Simulation summary

1. amorphous 1:3:6 indium-gallium-zinc oxide, O atom (bonded to 1 In and 3 Zn at 1.98 to 2.09 Å), pristine structure from quench run 1: HSE06 on r²SCAN geometries (remark: such values missed their lab check; a learned potential made the glass; the sign means little, as η is near 1) nuclear quadrupole coupling constant C_Q of ¹⁷O -2.01 MHz
2. amorphous 2:2:1 indium-gallium-zinc oxide, O atom (bonded to 1 In, 2 Ga and 1 Zn; 2.87 Å from the defect) at interstitial H (charge +1; as a hydroxyl; nearest metals In at 2.3 Å, In at 2.6 Å, In at 2.7 Å, In at 2.7 Å and Ga at 3.0 Å): r²SCAN (remark: such values missed their lab check; a learned potential made the glass; includes a lasting rearrangement of the glass) nuclear quadrupole coupling constant C_Q of ¹⁷O 2.26 MHz, asymmetry parameter of the nuclear quadrupole interaction 0.49
3. amorphous Ga2O3, O atom (bonded to 3 Ga; 3.56 Å from the defect) at an O vacancy holding two H (charge +2; as one H on metal and a hydroxyl; the missing O was bonded to 3 Ga; nearest metals Ga at 1.8 Å, Ga at 1.9 Å, Ga at 2.2 Å, Ga at 2.8 Å and Ga at 2.9 Å): LAK on r²SCAN geometries (remark: such values missed their lab check; a learned potential made the glass) nuclear quadrupole coupling constant C_Q of ¹⁷O 5.60 MHz
4. amorphous 2:1:1 indium-gallium-zinc oxide, O atom (bonded to 3 In; 2.65 Å from the defect) at interstitial H (charge -1; as a hydroxyl; nearest metals Ga at 2.3 Å, Zn at 2.5 Å, In at 2.7 Å, In at 2.8 Å and Zn at 2.8 Å): r²SCAN (remark: such values missed their lab check; a learned potential made the glass; it may ionize in a larger cell; metals trap two of the electrons, and in HSE06 such forms are almost never as stable as charge +1; includes a lasting rearrangement of the glass) nuclear quadrupole coupling constant C_Q of ¹⁷O 4.57 MHz, asymmetry parameter of the nuclear quadrupole interaction 0.20
5. amorphous InGaZnO4 quenched at 3 K/ps, O atom (bonded to 1 In, 1 Ga and 1 Zn; 2.82 Å from the defect) at an O vacancy holding one H (charge +1; as H on metal; the missing O was bonded to 3 In; nearest metals In at 2.1 Å, In at 2.1 Å, In at 2.2 Å, Zn at 2.9 Å and Ga at 3.4 Å): HSE06 on r²SCAN geometries (remark: such values missed their lab check; a learned potential made the glass) nuclear quadrupole coupling constant C_Q of ¹⁷O 5.52 MHz
6. amorphous In-Ga-Zn oxide (In:Ga:Zn = 5:1:3), O atom (bonded to 3 In; 3.00 Å from the defect) (the lower in coupling of 2 such) at an O vacancy (charge 0; the missing O was bonded to 3 In and 1 Zn; nearest metals Zn at 1.6 Å, In at 2.0 Å, In at 2.2 Å, In at 2.4 Å and In at 3.6 Å): r²SCAN (remark: such values missed their lab check; a learned potential made the glass; it may ionize in a larger cell) nuclear quadrupole coupling constant C_Q of ¹⁷O 4.06 MHz, asymmetry parameter of the nuclear quadrupole interaction 0.69
7. amorphous In-Ga-Zn oxide (In:Ga:Zn = 3:1:2), O atom (bonded to 1 In, 1 Ga and 1 Zn at 1.81 to 2.17 Å) (the higher in coupling of 2 such), defect-free, quenched sample 7: LAK on r²SCAN geometries (remark: such values missed their lab check; a learned potential made the glass) nuclear quadrupole coupling constant C_Q of ¹⁷O 4.87 MHz
8. amorphous 10:1:1 indium-gallium-zinc oxide, O atom (bonded to 3 In and 1 Ga; 3.03 Å from the defect) at interstitial H (charge -1; as H on metal; nearest metals In at 1.9 Å, In at 2.2 Å, In at 2.6 Å, In at 3.2 Å and In at 3.3 Å): r²SCAN (remark: such values missed their lab check; a learned potential made the glass; usually not the lowest form at this charge; the sign means little, as η is near 1) nuclear quadrupole coupling constant C_Q of ¹⁷O -2.35 MHz, asymmetry parameter of the nuclear quadrupole interaction 0.98
9. amorphous In-Ga-O with In:Ga = 1:1, O atom (bonded to 1 In and 2 Ga; 3.67 Å from the defect) at an O vacancy (charge +2; the missing O was bonded to 2 In and 1 Ga; nearest metals In at 2.1 Å, Ga at 2.5 Å, In at 2.6 Å, In at 3.2 Å and In at 3.3 Å): HSE06 on r²SCAN geometries (remark: such values missed their lab check; a learned potential made the glass; includes a lasting rearrangement of the glass) nuclear quadrupole coupling constant C_Q of ¹⁷O 7.04 MHz
10. amorphous 1:1:4 indium-gallium-zinc oxide, O atom (bonded to 1 In and 3 Zn at 1.95 to 2.26 Å), pristine structure from quench run 4: r²SCAN (remark: such values missed their lab check; a learned potential made the glass) nuclear quadrupole coupling constant C_Q of ¹⁷O -2.14 MHz, asymmetry parameter of the nuclear quadrupole interaction 0.39
11. amorphous 2:1:3 indium-gallium-zinc oxide, O atom (bonded to 1 In and 3 Zn at 1.92 to 2.11 Å), pristine structure from quench run 2: r²SCAN (remark: such values missed their lab check; a learned potential made the glass) nuclear quadrupole coupling constant C_Q of ¹⁷O 2.22 MHz, asymmetry parameter of the nuclear quadrupole interaction 0.32
12. amorphous 1:3:2 indium-gallium-zinc oxide, O atom (bonded to 1 In and 2 Ga at 1.84 to 2.12 Å), pristine structure from quench run 5: HSE06 on r²SCAN geometries (remark: such values missed their lab check; a learned potential made the glass) nuclear quadrupole coupling constant C_Q of ¹⁷O 6.20 MHz